Simulation summary

| compound | symmetry | case | method | remark | result |
|---|---|---|---|---|---|
| intermetallic Ni2AgCu3 | P4/mmm | - | GGA-PBEsol | - | density of states within about 0.4 eV of the Fermi level 1.116 states/eV per atom |
| intermetallic HfPdNiAl | P-3m1 | neutral Al_i defect, 32 atoms per supercell | r²SCAN | - | density of states within about 0.4 eV of the Fermi level 0.467 states/eV per atom |
| S3 Sn2 Te1 | P3m1 | Al_Sn defect (next to 3 S and 3 Te), 1 out of 8 | r2SCAN+D3(BJ) | - | density of states within about 0.4 eV of the Fermi level 0.191 states/eV per atom |
| intermetallic IrNiCu2Al4 | Cmm2 | neutral Cu_Al defect (site 2 of 3), 32 atoms per supercell | HSE | - | density of states within about 0.4 eV of the Fermi level 0.183 states/eV per atom |
| intermetallic TiTa2NbCo8 | Pmm2 | - | r²SCAN | - | density of states within about 0.4 eV of the Fermi level 1.073 states/eV per atom; spin polarisation near the Fermi level 1.14 %; largest spin moment on one atom 1.560 μB |
| intermetallic FeCu2In4 | Fmmm | - | GGA-PBEsol | - | density of states within about 0.4 eV of the Fermi level 0.589 states/eV per atom; spin polarisation near the Fermi level -52.11 %; largest spin moment on one atom 1.470 μB |
| Ba4 Ge8 In2 Pb1 Pt4 Sn1 | I4mm | - | rev-vdW-DF2 | - | density of states within about 0.4 eV of the Fermi level 0.363 states/eV per atom |
| SrNi4O8 (strontium nickel oxide) | R-3m | B_O defect (site 1 of 2), 1 out of 16 | GGA-PBEsol | doubtful | density of states within about 0.4 eV of the Fermi level 0.460 states/eV per atom; spin polarisation near the Fermi level 46.24 %; net spin moment of the cell 4.939 μB; largest spin moment on one atom 1.140 μB |
| CaNi4Si6 (calcium nickel silicide) | I-42m | Sb_Si defect (8-fold site), 1 out of 18 | r2SCAN+SOC | - | density of states within about 0.4 eV of the Fermi level 0.339 states/eV per atom |
| intermetallic NbRuNiAl | I-4m2 | - | DFT-LDA | - | density of states within about 0.4 eV of the Fermi level 0.677 states/eV per atom |
| intermetallic FeCo9 | P-6m2 | - | TM | - | density of states within about 0.4 eV of the Fermi level 0.958 states/eV per atom; spin polarisation near the Fermi level -56.72 %; largest spin moment on one atom 2.351 μB |
| C2 N1 Ta1 Ti2 | P-3m1 | neutral N_C defect, 24 atoms per supercell | GGA-PBEsol | - | density of states within about 0.4 eV of the Fermi level 0.356 states/eV per atom |
| Nb2Ni3Si (niobium nickel silicide) | R-3m | neutral Si_Ni defect, 24 atoms per supercell | MS-B86bl | - | density of states within about 0.4 eV of the Fermi level 1.025 states/eV per atom |
| Mg4IrRh3 | R-3m | - | HSE12s | - | density of states within about 0.4 eV of the Fermi level 0.359 states/eV per atom |
| intermetallic NbMoW6 | Pmmm | - | GGA-PBEsol | - | density of states within about 0.4 eV of the Fermi level 0.449 states/eV per atom |
| Zr3ZnIn2 | P4/mmm | Pb substituting for In, 1 in 18 | r2SCAN+rVV10 | - | density of states within about 0.4 eV of the Fermi level 0.701 states/eV per atom |
| As1 Hf1 P1 Ti1 | P-3m1 | Pb_As defect, 1 out of 8 | HISS | - | density of states within about 0.4 eV of the Fermi level 0.262 states/eV per atom |
| Ru6IrAg | P4/mmm | neutral O interstitial, 32-atom cell | optPBE-vdW | - | density of states within about 0.4 eV of the Fermi level 1.112 states/eV per atom |
| As1 C2 Hf4 In1 | P-6m2 | - | GGA-PBEsol | - | density of states within about 0.4 eV of the Fermi level 0.392 states/eV per atom |
| LaPd2O4 | I41/a | neutral La vacancy, 28-atom cell | HISS | - | density of states within about 0.4 eV of the Fermi level 0.335 states/eV per atom |
| 1T'-TaTe2 | C2/m | P substituting for Te (site 2 of 3), 1 in 18 | rVV10 | doubtful: the cells may differ in a second way, such as a distortion that only some of them made, so their differences needn't come from the stated change | density of states within about 0.4 eV of the Fermi level 0.425 states/eV per atom |
| intermetallic Ba4MgAg2 | P63/mmc | Au_Ag defect, 1 out of 12 | BLYP | - | density of states within about 0.4 eV of the Fermi level 0.913 states/eV per atom |
| FeNi3B2 | Fmm2 | - | DFT-LDA | - | density of states within about 0.4 eV of the Fermi level 0.815 states/eV per atom; spin polarisation near the Fermi level -22.86 %; largest spin moment on one atom 1.582 μB |
| intermetallic Fe9Al8In4 | P1 | - | r²SCAN | - | density of states within about 0.4 eV of the Fermi level 0.401 states/eV per atom; spin polarisation near the Fermi level -38.72 %; largest spin moment on one atom 2.604 μB; energy of mixing from Fe3Al4 and Fe3In4 in the C2/m structure 44.17 meV/atom |
| Cr3Si-type Ti3Pt | - | - | r2SCAN-L | - | density of states within about 0.4 eV of the Fermi level 1.248 states/eV per atom |
| Mg2Cu3Ge | P63/mmc | Li substituting for Mg, 1 in 12 | r²SCAN | - | density of states within about 0.4 eV of the Fermi level 0.204 states/eV per atom |
| Hf2Mo3Ge4 (hafnium molybdenum germanide) | P21/c | - | GGA-PBEsol | - | density of states within about 0.4 eV of the Fermi level 0.620 states/eV per atom |
| intermetallic Ba2MgAl7 | P-4m2 | neutral Vac_Al defect (site 3 of 5), 30 atoms per supercell | HSEsol+SOC | - | density of states within about 0.4 eV of the Fermi level 0.256 states/eV per atom |
| intermetallic Cu2Al3 | P-3m1 | - | DFT-LDA | - | density of states within about 0.4 eV of the Fermi level 0.273 states/eV per atom |
| HfZrNi4 | F-43m | neutral Ni-on-Zr antisite, 24-atom cell | rev-vdW-DF2 | - | density of states within about 0.4 eV of the Fermi level 0.843 states/eV per atom |
| TaNbC2 (tantalum niobium carbide) | P-6m2 | neutral N_i defect, 32 atoms per supercell | r²SCAN | - | density of states within about 0.4 eV of the Fermi level 0.329 states/eV per atom |
| Ti5Al2C3 MAX phase | - | Sb_Ti defect (site 3 of 3), 1 out of 20 | r²SCAN | - | density of states within about 0.4 eV of the Fermi level 0.351 states/eV per atom |